Computed values

Calculations on cubic Co₂Cr₃SiN (space group Fd3̄m, #227) with r2SCAN meta-GGA yield a shear modulus of 141 GPa and a Young's modulus of 342 GPa.